Computed values

1. tetragonal Sc₃C₄ [P4/mnc]: r2SCAN meta-GGA atomic volume 12.1 Å³/atom
2. monoclinic Ba₃AlN₃ [C2/m]: HSE06 hybrid DFT calculated lowest direct bandgap 1.95 eV
3. hexagonal Mg₂RhAs [P6₃/mmc]: r2SCAN meta-GGA G-modulus 46 GPa, E-modulus 118 GPa
4. MgNb2O4 [Pnnm]: r2SCAN meta-GGA calculated density 5.83 g/cc, formation energy with respect to competing phases -10 meV atom⁻¹, energy of cohesion 6.46 eV per atom
5. β-NaBH₄ [P4₂/nmc]: r²SCAN+rVV10 compression modulus 24 GPa [expt.: bulk modulus 22.2 GPa (tetragonal)]
6. rhombohedral Ti₄SiC₃ (011̄8) [R3̄m]: r2SCAN meta-GGA surface energy γ 1.73 J/m^2
7. cubic Fe₂CoNi [Fm3̄m]: r2SCAN meta-GGA calculated density 8.31 g/cc, formation energy with respect to competing phases 89 meV atom⁻¹, energy of cohesion 4.74 eV per atom, DOS at EF 1.28 per eV per atom
8. orthorhombic ordered Sn₀.₅Ge₀.₅Se₀.₅S₀.₅ [Pmc2₁], temperature: 900, bands: hse06, carriers: electrons, doping: 19: perturbation theory (r²SCAN) clamped-ion permittivity ε∞ used for AMSET transport calculations 13.2